Calculated properties

S substituting for Co at the symmetric Σ3 [1-10] tilt grain boundary with (112) boundary plane in fluorite CoSi2 (area per solute atom of 1.04 nm²) was studied in RPBE (remark: not checked against measurements), where its impurity segregation energy at the most favourable site with respect to a substitutional lattice site in bulk CoSi2 (negative = exothermic) equals -0.41 eV.
gaseous GaCl(OH2) (name: aquachlorogallium) was studied in binary-encounter-Bethe (BEB) theory on Hartree-Fock orbitals with an ωB97M-V threshold (remark: this method missed its lab check), where its maximum total electron-impact ionization cross section equals 8.77 Å².
Within HSE06 (partly with r2SCAN force constants) + T-matrix and Boltzmann transport, Hf on B's site in cubic BAs [F-43m] (charge -1, Hf relaxed off the site, like an interstitial beside a vacancy, no free-carrier scattering, 1e20 defects/cm³) (remark: the same calculation in r2SCAN missed its lab check on dopants that give free carriers; may not be converged in the phonon mesh; rough, as its electronic state depends on the k-points; rough, as a distortion around the defect is nearly unstable) is found to have a κ_lat at 300 K with the defects modeled as pure mass disorder of 127 W m⁻¹ K⁻¹ and a lattice thermal conductivity at 300 K with defect scattering from force-constant changes only of 58.6 W m⁻¹ K⁻¹.
Within harmonic transition-state theory on r2SCAN+rVV10//rev-vdW-DF2, the surface reaction Al(C2H5)3Cl(ads) + RuCl(CO)3(ads) → Al(C2H5)2Cl(ads) + Ru(C2H5)Cl(CO)3(ads) on Al/Ru-terminated RuAl(110) (remark: the same calculation in rev-vdW-DF2 missed its lab check on barriers; a bond is so stretched that an adsorbate may be little more than its pieces; a lower path, on which other bonds change too, may exist; the barrier may be far too high, as the path may not begin at the reactant's lowest pose; only an estimate, as no saddle converged; the slab's lower magnetic state isn't used) is found to have a log10 k_fwd (s⁻¹ per site, unit coverages) at 200 °C of -10.3, a log10 k_fwd (s⁻¹ per site, unit coverages) at 300 °C of -6.4 and a log10 k_fwd (s⁻¹ per site, unit coverages) at 400 °C of -3.7.
Within DD-r2SCAN, the Cl–H complex (Cl_Se–H_i) in zinc-blende ZnSe [#216] (most stable geometry for each charge state) (remark: not checked against measurements) is found to have a lowest eigenvalue of the elastic dipole tensor in charge state 0 (positive for lattice expansion) of -2.5 eV, a second-largest principal component of the elastic dipole tensor for charge state 0 (positive if the defect expands the lattice) of 3.5 eV and an elastic dipole tensor, max. principal value (q = 0, > 0 for expansion) of 4.8 eV.
Sc diffusion via vacancies in NiSi [#62] (substitutional on the Ni site, paired with a Ni vacancy, b < a < c setting) was studied in PBEsol on r2SCAN geometries (remark: not checked against measurements; an upper bound; activation energies built on it missed their lab check), where its migration energy along [010] equals 2.51 eV, its upper bound on the barrier to 3D long-range migration, Em equals 3.11 eV and its maximum saddle-point energy of the dopant-moving jumps, with the lowest dopant–vacancy pair as zero equals 0.64 eV.
the reaction Rh(EtCp)(cod)* → Rh(cod)* + (EtCp)* on Rh(211) precovered with 11.2 H per nm² (1.78 nm² cell, cod: 1,5-cyclooctadiene) was studied in harmonic transition-state theory on r2SCAN+rVV10//rev-vdW-DF2 (remark: the same calculation in rev-vdW-DF2 missed its lab check on clean surfaces' barriers; the slab's lower magnetic state isn't used; may be too fast, as any rise to the separated fragments isn't counted), where its base-10 logarithm of the reaction probability per incident gas molecule at 300 °C, if not blocked by the layer equals 0.0.
dissociative ionization of gaseous Si(CMe3)Cl3 by electron impact, giving neutral SiCl3, the tert-butyl cation and 2 outgoing electrons was studied in CCSD(T)//ωB97X-D3(BJ) (remark: not checked against measurements), where its thermodynamic energy threshold E_thr at 0 K equals 10.56 eV.
Within DFT-PBEsol, an B interstitial at the Σ3(111)[1-10] symmetric tilt boundary in CaF2-type NiSi2 (area per solute atom of 0.88 nm²) (remark: not checked against measurements; on the faces it's nearly two separate defects) is found to have a ΔW_sep per solute atom (Rice-Wang), solute at the most stable site of either fracture surface, negative for embrittlement of 1.24 eV.
An O atom (neighbours Ga at 1.86 Å (which has 5 O), Ga at 1.87 Å (4 O), Ga at 1.90 Å (5 O); 3.82 Å from the defect) at an O vacancy (charge 0; the missing O was bonded to 3 Ga; nearest metals Ga at 1.5 Å, Ga at 1.8 Å, Ga at 2.1 Å, Ga at 3.2 Å and Ga at 3.5 Å) in amorphous InGaO_x (In/Ga = 1/5) (broadening width 1 eV, energies corrected to reproduce the experimental peak in ZnO) was studied in r2SCAN with a full core hole (remark: not checked against measurements; a learned potential made the glass), where its O K-edge absorption cross section at the 1st of 5 peaks equals 1.03 Mb, its O K-edge XANES peak height (absolute cross section, 2nd of 5 peaks) equals 0.95 Mb, its absolute height of the 3rd of 5 oxygen K-edge absorption peaks equals 0.98 Mb, its O K-edge absorption cross section at the 4th of 5 peaks equals 0.89 Mb and its O K-edge absorption cross section at the 5th of 5 peaks equals 0.33 Mb.
the gas-phase ligand exchange TiHCpCl2 + SiH4 → TiH2CpCl + SiH3Cl was studied in PW6B95-D3(BJ)//ωB97X-D3(BJ) (remark: not checked against measurements), where its heat of reaction ΔH at 298 K equals 108.3 kJ/mol.
Within r2SCAN+rVV10, B on Se's site in rhombohedral Bi2Se3 [R-3m] (on the 3a site with 6 Bi neighbours at a mean 3.07 Å) (remark: this charge state isn't settled) is found to have a QTAIM charge of the B atom with the defect in the +5 charge state of 0.84 e, a QTAIM charge of the B atom with the defect in the +3 charge state of 0.82 e and a QTAIM charge of the B atom with the defect in the -3 charge state of -1.00 e.
F-43m 3C-SiC with 1.56% Mg occupancy of the C site (7.6×10²⁰ cm⁻³) (neutral dopant in a 3m configuration, repeated periodically, cell clamped at the dopant-free r2SCAN lattice, SO coupling ignored) was studied in LAK on r2SCAN geometries (remark: not checked against measurements; another form is close in energy, and other methods may prefer it), where its dopant scattering strength for holes 0.14 eV from the band edge at scattering vector 0.62 Å⁻¹, as rms matrix element times cell volume equals 17 eV Å³.
Within PBEsol ΔSCF on HSE06 geometries, a Ga atom (bonded to 3 N at 1.91 to 1.93 Å and 1 Cl at 2.46 Å; bonded to the added Cl; 0.8 Å into the GaN from the interface at the Ga face (0001) of GaN) at a Ga dangling bond (backed by three N) with added Cl (charge 0; 0.1 Å into the amorphous SiO2 from the interface at the Ga face (0001) of GaN) in a stack of SiO2 on the polar faces of GaN (remark: atoms' shifts narrowly missed their lab check; one small model of the interface) is found to have a shift in the gallium 2p core-electron binding energy from its mean inside the pristine GaN of 0.58 eV, a Ga 2p core-level shift in the initial-state approximation, relative to the average for atoms inside the GaN in the absence of the defect of 0.46 eV and a final-state shift ΔE_fin(Ga 2p) relative to the defect-free GaN interior mean of 0.12 eV.
Within rev-vdW-DF2, SiH3N(CH3)2 adsorbed on the CH3O-precovered Si-terminated TaSi2(10-12) surface (7.9 CH3O/nm²) (slab cell with a surface area of 1.53 nm²) (remark: the surface itself rearranges; the layer rearranges into a lower form than its reference; an adsorbed state may be short-lived; it may split as it lands; the layer has a lower arrangement that the search missed; the search may have missed a lower arrangement of the layer; may include a further rebuilding of the surface) is found to have a carbon–nitrogen bond length in the adsorbate of 1.46 Å, a nitrogen–silicon bond length in the adsorbate of 1.74 Å and a r_max(Si–H), adsorbate-internal bonds of 1.50 Å.
Within hybrid DFT (HSE06), N on O's site next to a vacancy of O in hexagonal La2O3 [P-3m1] (charge 0, spin 1/2, on the O site with 6 La at a mean 2.73 Å and the O site with 4 La at a mean 2.39 Å, about Cs symmetry, nucleus: La with 1 N at 2.33 Å and 5 O at 2.33 to 2.84 Å, 4.09 Å from the atom with the most spin, mean of 2 alike) is found to have a net unpaired spin inside the atomic Voronoi polyhedron of 0.115 electrons, a s contribution to the site's PAW-sphere spin magnetisation of 0.002 electrons, a p-orbital spin population in the atom's PAW sphere of 0.008 electrons, a d-orbital spin population in the atom's PAW sphere of 0.014 electrons and a f component of the site's PAW-sphere spin magnetisation of 0.004 electrons.
Within r2SCAN+rVV10, the band of the antisymmetric C-H stretch of CH3 bonded to N (the lower in wavenumber of 2 such; 2 modes per cell) at the reacting site before the step O-H* + (O)2Hf(C5H5)(NMe2)* → (O)3Hf(C5H5)* + HNMe2 (earlier: HfCp(NMe2)3 binds at O-H and loses NMe2 as HNMe2, then the grafted group loses NMe2 as HNMe2 to another O-H) on SiO2 (amorphous, surface OH: 4.1 nm⁻²) (1.5 nm² per periodic cell) (remark: not checked against measurements; one small patch, and a learned potential made the glass) is found to have an IIR per cell (E ⊥ surface) of 29 km/mol.
Within DFT (r2SCAN), an In atom (bonded to 6 O; 3.98 Å from the defect) at interstitial H (charge -1; as H on metal; nearest metals Ga at 1.6 Å, Zn at 1.8 Å, In at 2.5 Å, Zn at 2.7 Å and Ga at 3.1 Å) in In-Ga-Zn oxide (amorphous, 4:1:1 metal atomic ratio) (remark: such values missed their lab check, which had only other elements; a learned potential made the glass; usually not the lowest form at this charge; includes a lasting rearrangement of the glass) is found to have an indium-115 quadrupolar coupling C_Q of 165 MHz and an EFG tensor asymmetry of 0.49.
the decomposition of surface-bound CH3CH2I to surface-bound C2H5 and I on Ru(0001) with 11.8 coadsorbed F atoms per nm² (slab cell with a surface area of 1.02 nm²) was studied in rev-vdW-DF2 (remark: not checked against measurements; the layer rearranges into a higher form than its reference, and a lower one may exist), where its energy change of the surface reaction, each species adsorbed on its own equals 0.31 eV.
The etch step H2O2(g) → H2O (near the surface, with no covalent bond to it) + O (on the site's own Si and its neighbour H), with the surface's Si-H (the named bond) parted (the first reaction of H2O2 near the Si-H end group's bond of (*Si)(*SiH)2SiH) on (110) surface of silicon with every outermost atom terminated by a single hydrogen atom (A_cell = 1.25 nm²) was studied in HSE06-D3(BJ)//r2SCAN+rVV10 (remark: its k-points omit Γ, so the gap may be too wide), where its theoretical band gap of the thin slab before the reaction step, including surface states equals 2.51 eV, its energy of the highest occupied state of the initial slab, referenced to vacuum equals -5.54 eV, its lowest unoccupied level of the slab relative to the vacuum level before reaction equals -3.03 eV, its theoretical band gap of the thin slab at the transition state, including surface states equals 1.71 eV and its theoretical thin-slab energy gap with the products still on the surface, taking surface states into account equals 2.51 eV.
the pre-abstraction complex for Zn(CH3)2 + O → Zn(CH2)(CH3) + OH (gas phase) (triplet multiplicity) was studied in PW6B95-D3(BJ)//ωB97X-D3(BJ) (remark: not checked against measurements; a structure keeps a stray imaginary mode), where its relative enthalpy at 298 K (vs. separated reactants) equals -70.3 kJ/mol.
Sr/Ta co-doped tetragonal HfO2 (P42/nmc) with 6.25% Sr and 12.5% Ta on the cation sites (cell and ions relaxed to zero stress, single Hf26Ta4Sr2O64 SQS cell) was studied in r2SCAN+rVV10 (remark: the tetragonal cell is distorted, and is tetragonal only on average), where its V/N_cation equals 33.38 Å³.
Within r2SCAN with HSE06 band edges, Sn on the As site in luzonite-type Ga3AlAs4 (ordered alloy) (remark: this method missed its lab check) is found to have a lower limit of the stable charge states of -1 e.
an O vacancy near the interface of SiO2 on strain-relaxed Si0.25Ge0.75(001) (site in the amorphous SiO2 film, 0.0 Å off interface 1, CN = 2 (Si)) was studied in TASK (remark: one site in one model; shallow levels aren't counted), where its stable charge from the valence band maximum to the conduction band minimum of Si0.25Ge0.75 equals 0.00 e.
Sb_Mo in Mo(111) (site depth 2.5 Å) was studied in rev-vdW-DF2 (remark: this method missed its lab check on pure metals), where its E_form(Sb_Mo) with respect to SbH3(g) − 3/2 H2(g) and solid Mo equals -0.04 eV and its ΔE_seg (this site minus the equivalent site at 5.2 Å depth) equals 0.26 eV.
A Ga atom (bonded to 4 O; 3.56 Å from the defect) at an O vacancy holding one H (charge -1; as H on metal; the missing O was bonded to 2 Ga and 1 Zn; nearest metals Ga at 1.7 Å, Ga at 2.0 Å, Zn at 2.2 Å, Ga at 3.6 Å and Ga at 3.6 Å) in amorphous GaZnO_x (Ga/Zn = 1/1) was studied in DFT (r2SCAN) (remark: such values missed their lab check; a learned potential made the glass; metals trap two of the electrons), where its ⁷¹Ga quadrupolar coupling constant C_Q equals -11.8 MHz and its EFG tensor asymmetry equals 0.22.
solid C6H17BClN (SMILES CC[N+]([BH2-]Cl)(CC)CC) (molecular P21 phase with a 2-formula-unit primitive cell) was studied in rev-vdW-DF2 (remark: this method missed its lab check on differences between like compounds), where its zero-point energy change on sublimation equals -3.8 kJ/mol.
Within transition-state theory on HSE06-D3(BJ)//r2SCAN+rVV10, the etch step (*Ge)(*Si)(*SiH)Ge(OH) + H2O(g) + H2O(g) → (*Si)(*SiH)Ge(OH)2 + *GeH + H2O(g) (H2O breaking the Ge-Ge back bond, with a second H2O as the proton's relay) on Si0.5Ge0.5(100)-(2×1):H (one H per dimer atom) (at the Ge initially bonded to O (1.81 Å), Si (2.40 Å), Si (2.47 Å) and Ge (2.45 Å), breaking its 2.45 Å bond, 1.22 nm² cell) (remark: r2SCAN+rVV10 missed its lab check on barriers; one random arrangement of the alloy) is found to have a log10(k/s⁻¹) for barrier crossing from the adsorbed state at 25 °C of -23.2, a log10(k/s⁻¹) for barrier crossing from the adsorbed state at 250 °C of -8.5 and a log10(k/s⁻¹) for barrier crossing from the adsorbed state at 600 °C of -0.7.
An ordered monolayer of the thiol C8H18S (R-SH → RS* + ½ H2, R = octyl) on adsorbate-free Nb(110) surface was studied in rev-vdW-DF2 (remark: this kind of calculation missed its lab check), where its most favourable monolayer density in terms of energy per molecule (of 3.72, 4.34 and 5.21) equals 4.34 molecules/nm².
Within optB88-vdW//rev-vdW-DF2, the elementary step HfH(NH2)F* → HfH(NH2)* + F* at the Hf/N-terminated (100) surface of HfN (remark: the same calculation in rev-vdW-DF2 missed its lab check) is found to have a transition-state energy relative to the adsorbed reactant of 1.02 eV.
Within DFT (r2SCAN), a Ti atom (bonded to 4 N at 1.94 to 2.14 Å and 1 O at 2.23 Å; 2.8 Å from the defect's centre; in the electrode's outer plane) at Al on N's site (2.0 Å into the amorphous SiO2 from the electrode's outer plane) in a stack of TiN(001)/a-SiO2/TiN(001) (+1.7 O/nm²) (remark: one small model of the interface; atoms move off their sites) is found to have a ground-state QTAIM charge of Ti of 1.73 e.
Within ωB97M-V//r2SCAN+rVV10, ZnEt2 adsorbed on β-Si3N4(10-10) with 4.5 NH2 and 4.5 NH per nm² (coverage 0.76 per nm², intact) (remark: not checked against measurements) is found to have an adsorption energy E_ads (negative = exothermic) of -1.15 eV.